compound & symmetry & theory & bulk elastic modulus [GPa] \\
\hline
hexagonal Hf$_5$Al$_4$ & P6$_3$/mcm, #193 & r2SCAN meta-GGA & 116 \\